First-principles data

| Crystal | Space group | System | Functional | Remark | Result |
|---|---|---|---|---|---|
| interstitial H in amorphous In-Ga-Zn oxide (In:Ga:Zn = 1:4:1) | - | 174-atom sample no. 7, Fermi level at the conduction band minimum, against ½H2 | DD-PBE0 | a learned potential made the glass; not checked against measurements | lowest defect formation energy over all sites, charge state +1 -0.26 eV |
| the reaction Al(CH3)2Cl* → Al(CH3)Cl* + CH3* on Al-terminated γ-TiAl(110) precovered with 6.6 I per nm² | - | 1.37 nm² cell | optB88-vdW//rev-vdW-DF2 | the same calculation in rev-vdW-DF2 missed its lab check on clean surfaces' barriers; the surface itself rearranges; the layer rearranges into a higher form than its reference, and a lower one may exist; an adsorbed state may be short-lived; the saddle has no imaginary mode on a rigid slab; may include a further rebuilding of the surface | activation barrier relative to the adsorbed reactant 2.43 eV |
| adatom of F on the S face of free-standing Janus 2H-WSSe monolayer | - | - | HSE06 | not checked against measurements | binding energy of the free neutral atom to the sheet (positive if bound) 1.01 eV |
| substrate-free alpha-Ga₂O₃ film (R-3c corundum) with (10-10) orientation and 10 layers of cations | - | indexing cell 5.0 Å × 5.0 Å × 13.4 Å, H₂O uptake of 7 per 67 Å² per side | PBEsol on r2SCAN+rVV10 geometries | the same calculation in r2SCAN+rVV10 missed its lab check | surface formation energy (mean of both faces, relative to the crystal and free H2O at 0 K) -0.58 J m-2; mean H₂O uptake energy per molecule, relative to the adsorbate-free film (negative if downhill) -1.306 eV |
| β-phase Si₃N₄(0001) with 6.0 nm⁻² OH and 6.0 nm⁻² NH, with 2.0 nm⁻² OH exchanged for Br | - | reaction OH(surface) + 1/2 Br2(g) → Br(surface) + 1/2 O2(g) + 1/2 H2(g), surface area of 1.50 nm² per cell | HSE06//r2SCAN+rVV10 | not checked against measurements; the starting surface has a lower form | avg. reaction energy, zero to current coverage 2.43 eV |
| zirconium | P6₃/mmc | vacancy-mediated migration of Cr, Zr-site substitutional–vacancy pair, vacancy also on the Zr site | RPBE on r2SCAN geometries | the same calculation in r2SCAN missed its lab check on differences between solutes | Ea for diffusion, equilibrium cv 2.79 eV; activation energy for diffusion with a frozen-in vacancy concentration 0.74 eV |
| ordered Ga₀.₈₇₅Al₀.₁₂₅As | F-43m | point defect Mgᵢ, ordered alloy | DD-RSH-CAM + a hydrogenic model with r2SCAN's band mass | a lower state may be missing; spin-orbit coupling matters here, and is left out; this method missed its lab check | (2+/+) thermodynamic transition level above the valence band edge 1.68 eV; (2+/+) thermodynamic transition level below the conduction band edge 0.03 eV; (+/0) thermodynamic transition level above the valence band edge 1.71 eV; (+/0) thermodynamic transition level below the conduction band edge 0.00 eV |
| clean Ge(100)-p(2×2) with buckled dimers | - | band of the antisymmetric C-H stretch of CH3 bonded to N (the lower in wavenumber of 2 such; one mode per cell) at the reacting site after the step Hf(NEtMe)4 → Hf(NEtMe)3* + NEtMe*, in-plane cell area of 1.3 nm² | r2SCAN+rVV10 | the product may have lower forms | average length of the stretching bonds 1.101 Å; axial component of the bond's Cartesian interatomic force constant 27.4 eV/Å²; assigned motion's contribution to the vibrational band 78 % |
| pristine rhodium (111) substrate | - | N atom (bonded to 2 C and Al, and to Rh of the surface; one of 3 alike) of intact adsorbed Al(NMe2)3, adsorbate coverage of 1.01 per nm² | r2SCAN+rVV10 | - | r(N-C) 1.47 Å; r(N-Al) 1.90 Å; adsorbate–substrate bond distance d(N–Rh) 2.23 Å; height z (z = 0 at the top heavy atom of the adsorbate-free surface) 2.4 Å |
| silicon carbide | P6₃mc | C interstitial at the C-core 90° basal Shockley partial dislocation, 4H polytype, Burgers vector 1/3⟨1-100⟩, line along ⟨11-20⟩, glide plane (0001), core structure: glide set, with the single-period reconstruction, one defect per 12.3 Å of line | r2SCAN | - | separation between the most favourable binding site and the centre of the dislocation core in charge state 0 0.2 Å; percentage excess in Voronoi volume, in the pristine core, at its preferred site in charge state 0 -3.7 % |
| amorphous In-Ga-Zn oxide (In:Ga:Zn = 1:3:2) | - | hydroxyl's O at interstitial H (charge +1) | LAK on r2SCAN geometries | such values missed their lab check; a learned potential made the glass; some sites include a lasting rearrangement of the glass | site-averaged magnitude of C_Q for ¹⁷O coordinated to 1 Ga and 2 Zn (3 sites) 4.42 MHz; site-averaged magnitude of C_Q for ¹⁷O coordinated to 1 In and 1 Ga (6 sites) 6.24 MHz; ⟨abs(C_Q)⟩ of ¹⁷O over 4 sites bonded to 1 In, 1 Ga and 1 Zn 6.01 MHz; site-averaged magnitude of C_Q for ¹⁷O coordinated to 1 In and 1 Zn (3 sites) 5.99 MHz; site-averaged magnitude of C_Q for ¹⁷O coordinated to 1 In and 2 Zn (5 sites) 5.54 MHz |
| reaction HI* → H* + I* on Si-terminated PtSi(011) (axes b < a < c) precovered with 6.3 I per nm² | - | in-plane cell area 1.58 nm² | optB88-vdW//rev-vdW-DF2 | not checked against measurements; the surface itself rearranges | reaction energy with each species adsorbed separately 0.08 eV |